Calculated properties

crystal  system  theory  harmonic mean of the directional hole effective masses [m0]
Ga1 N1  isolated sheet  revPBE+D3(BJ)  1.244